Task: estimate the RPBE-D3//r2SCAN+rVV10 result for TaCl5 adsorbed on hydroxylated monoclinic HfO2(001), with 7.6 bridging OH per nm² (coverage 0.95 per nm², intact) (remark: not checked against measurements).
Answer: E_ad (negative values indicate attraction to the surface) -1.56 eV